| formula | system | method | remark | ε_vert(-1→0) − E_VBM [eV] | vertical (Franck–Condon) -1 → 0 transition level below the CBM [eV] |
|---|---|---|---|---|---|
| amorphous Si3N4 | substitutional B on the Si site, mean over sites | HSE06 | this method missed its lab check in oxides; a learned potential made the glass; only 2 of 6 sites gave a value | 0.24 | 4.07 |